crystal	space group	method	result
orthorhombic Ge7Ru2Y3	Cmmm	r2SCAN meta-GGA	unscreened intraband plasma energy 3.52 eV; lowest unscreened intraband plasma energy over electric-field directions 2.08 eV; first (lowest) plasmon energy 16.80 eV; absorptance averaged over the solar spectrum in the opaque limit 42 %; visible light transmission (VLT) through a 10 nm film 23 %; width of the photon-energy range with hyperbolic dispersion 0.00 eV
orthorhombic La3Pd4	Cmcm	r2SCAN meta-GGA	width of the photon-energy range with hyperbolic dispersion 0.00 eV; mean imaginary part of the interband dielectric function from 800 to 2500 nm 33